Calculated properties

| Formula | Symmetry | System | Theory | Remark | Result |
|---|---|---|---|---|---|
| Nd-doped polar orthorhombic HfO₂ (Pca2₁) with Nd on 6.25% of cation sites and charge-compensating vacancies on 1.56% of O sites | - | (111) film at 0% biaxial strain, one quasi-random Hf30Nd2O63 cell, uniform polarization reversal with oxygen crossing the cation planes, through Pbcm | r2SCAN+rVV10 | - | mean travel of the anions relative to the cations 0.696 Å; effective charge of an anion over its travel -2.04 e |
| AlN | - | (V_{Al} + Ca_{Al}) complex, net spin 0 μB at charge 0 and 1 μB at charge -1 | DFT-r2SCAN | the spin is unsure | mass-weighted displacement ΔQ between the charge states (0/-1) 1.58 amu^½ Å; largest displacement of an atom between the charge states (0/-1) 0.14 Å |
| NiGe | Pnma | MnP-type structure, axes b < a < c, in shear on (010) along [001], other stresses relaxed | DFT-r2SCAN | - | shear modulus (at small strain) 82 GPa |
| BN | F-43m | Ir on B's site | DD-RSH-CAM | - | highest stable charge 2 e; lowest stable charge -2 e |
| ZrN | Fm3̄m | freestanding (111) thin film (t = 3.04 nm), 23 atomic layers, both faces Zr-terminated | PBEsol on rescaled r2SCAN geometries | not checked against measurements | excess energy over the bulk crystal (0 K, surplus atoms referred to Zr metal) 0.092 eV/atom; excess energy per nominal surface area (0 K, surplus atoms referred to Zr metal) 1.90 J/m² |
| reactant complex of the gas-phase protolysis WH2Cp2 + CH3CH(CH3)OH → WH(CH3CH(CH3)O)Cp2 + H2 | - | singlet | r2SCAN-D4//ωB97X-D3(BJ) | not checked against measurements | enthalpy at 298 K relative to the separated reactants -30.3 kJ/mol |
| Ni₃Si | Pm3̄m | Sn_{Si} center, rich limits set by the pure elements or spontaneous vacancies, ignoring other compounds | optB86b-vdW on r2SCAN geometries | not checked against measurements | solution energy (Ni-rich, Sn from bulk Sn) -0.33 eV; solution energy (Si-rich, Sn from bulk Sn) 1.48 eV |
| Mo(110), with half a layer of O in threefold hollows (2×1) | - | Cl atom (bonded to W; Cl-W 2.29 Å) of intact adsorbed WCl5, coverage 0.89 per nm² | RPBE ΔSCF on r2SCAN+rVV10 geometries | its lab check passed, but had no case like this; partly dissociated, with a bond stretched by over 18%; at best metastable, as a reacted form is lower; may include a change of magnetic state | core-level Cl 2p3/2 binding energy (from the Fermi level, calibrated to one measured line) 198.01 eV |
| α-Al₂O₃ | - | (N_{O} + C_{O}) complex, in its lowest form at each charge | DD-r2SCAN | the spin is unsure; the supercell may bias an open shell's anisotropy; not checked against measurements | slope of the formation energy with tensile biaxial strain in the (001) plane (charge +1, Fermi level at the valence band top) -162 meV/%; slope of the formation energy with tensile strain under uniaxial stress along [100] (charge +1, Fermi level at the valence band top, minimum over orientations) -87 meV/%; slope of the formation energy with tensile strain under uniaxial stress along [100] (charge +1, Fermi level at the valence band top, maximum over orientations) -22 meV/% |
| cubic diamond (C) | - | Cᵢ center, net spin 1 μB at charge +1 and 0 μB at charge 0 | DFT-r2SCAN | the spin is unsure; may be a broken-symmetry spin state; such values missed their lab check | emission width at 0 K (electron capture at charge +1) 0.23 eV |
| antiparallel CdI₂-type PbCl₂ bilayer along the AbC AcB → AbC BaC sliding path | - | sites lettered from the bottom, anions in capitals | rev-vdW-DF2 | not checked against measurements | energy of a shear domain wall (Frenkel-Kontorova model) 0.433 eV/nm; energy of a tensile domain wall (Frenkel-Kontorova model) 0.705 eV/nm; width of a tensile domain wall (Frenkel-Kontorova model) 3.19 nm |
| monoclinic HfO2 | P21/c | Lu on Hf's site next to W on Hf's site, charge 0, spin 1/2, about C1 symmetry, nucleus: O with 1 W at 1.93 Å and 2 Hf at 2.15 to 2.17 Å, 1.93 Å from the atom with the most spin | DD-PBE0 on HSE06 geometries | - | isotropic ¹⁷O hyperfine coupling a 3.49 MHz; axial ¹⁷O hyperfine coupling b (A∥ = a + 2b) -5.58 MHz; net spin on the atom (in its Voronoi cell) 0.029 electrons |
| a single Pd adatom at a B step (with a triangular microfacet) of Ru(0001) | - | - | transition-state theory on r2SCAN+rVV10 with PBEsol's prefactor | this method missed its lab check on barriers; the program warned about an electronic state; the slab's magnetism may be an artefact | rate per path of hopping on the terrace (25 °C) 5.3e+08 s⁻¹; rate per path of hopping on the terrace (100 °C) 2.8e+09 s⁻¹; rate per path of hopping on the terrace (250 °C) 1.8e+10 s⁻¹; rate per path of hopping on the terrace (400 °C) 5.3e+10 s⁻¹ |
| Hf-doped Zn₂SnO₄ (P₄₁₂₂), 12.5% Hf_Zn, 3.1×10²¹ cm⁻³ | - | periodic array of neutral dopants, site beside 6 O, at the undoped r2SCAN lattice, site symmetry 1, no spin-orbit coupling | LAK on r2SCAN geometries | not checked against measurements; another form is close in energy, and other methods may prefer it | shift on doping of the lowest level into which the valence band edge splits -0.216 eV; spectral weight of the lowest level into which the valence band edge splits 11 %; shift on doping of the second-lowest level into which the valence band edge splits -0.141 eV; spectral weight of the second-lowest level into which the valence band edge splits 9 %; shift on doping of the third-lowest level into which the valence band edge splits -0.003 eV; spectral weight of the third-lowest level into which the valence band edge splits 43 % |
| Ir(hfac)(CO)₂(ads) → Ir(CF₃C(O)CC(CF₃)O)(CO)₂(ads) + H(ads) on Ir(211) bearing 7.7 NH per square nanometre | - | 1.82 nm² cell, hfac: hexafluoroacetylacetonate | RPBE//rev-vdW-DF2 | the barrier may be far too high, as the path may not begin at the reactant's lowest pose | energy of the transition state relative to the gas-phase reactant 3.17 eV |
| amorphous oxide of Ga and Zn in the atomic ratio 1:2 | - | O atom (bonded to 2 Ga and 1 Zn; 2.85 Å from the defect) at an O vacancy (charge +2; the missing O was bonded to 1 Ga and 2 Zn; nearest metals Zn at 2.3 Å, Zn at 2.6 Å, Ga at 2.9 Å, Zn at 3.1 Å and Zn at 3.1 Å) | DFT-r2SCAN | not checked against measurements; a learned potential made the glass; without the cell's charged background, about 0.2 eV higher per unit of positive charge; with the core hole its sign may differ | initial-state O 1s binding-energy shift (relative to its element's mean in the defect-free film) 0.27 eV; initial-state O 1s binding-energy shift (relative to the same atom without the defect) 0.09 eV |